formula & case & method & remark & incorporation energy of Ta from monoclinic TaON, with monoclinic HfO$_2$ as by-product [eV per Ta] \\
\hline
unsupported 6-cation-layer Hf$_{0.5}$Zr$_{0.5}$O$_2$ (-111) slab cleaved from the monoclinic P21/c phase & Hf and Zr in alternate planes, bare, doped with 1 Ta for Hf and 1 N for O per 44 Å² cell, dopants in the second cation layer & one-shot HSE06 on r2SCAN+rVV10 orbitals and geometries & not checked against measurements & 0.300 \\